We ran transition-state theory on rev-vdW-DF2//r²SCAN+rVV10 (no better than guessing on published processes) on the initial uptake of tetrakis(ethylmethylamido)hafnium after the inhibitor pyridine (100 Pa; a layer with a one-molecule gap in each cell wherever it stays) on bare Cu(111) as against amorphous SiO2 with 4.1 × 10¹⁴ OH/cm² (precursor at 10 Pa) (remark: this method missed its lab check on sticking probabilities; first steps on ideal surfaces, not a film's selectivity; one patch of a glass that a learned potential made; the slab has a lower form; this approach missed its lab check on selectivity; uptake on Cu(111) is rough; uptake on SiO2 may be too high) and found that its log10 of the ratio of the uptake rate on Cu(111) to that on SiO2 at 150 °C is 0.0, its log10 of the ratio of the uptake rate on Cu(111) to that on SiO2 at 250 °C is -0.4 and its log10 of the ratio of the uptake rate on Cu(111) to that on SiO2 at 350 °C is -1.5.